Compound & System & Theory & Remark & Activation free energy at 25 °C (largest rise from the reactants or any earlier minimum) [kJ/mol] & log10 of the pseudo-first-order Eyring rate constant per bond in s⁻¹ at 25 °C and 1 mol/L etchant \\
\hline
wet-etch step in which aqueous OH⁻ breaks the Si-O bond of the SiO$_2$ cluster model Si(OSiH$_3$)$_2$(OCH$_3$)-OSiH$_3$ & 3 extra explicit H2O, [etchant] = 1 M, associative pathway & PBE0-D3(BJ)/SMD//B3LYP-D4 & this method missed its lab check & 61.8 & 2.0 \\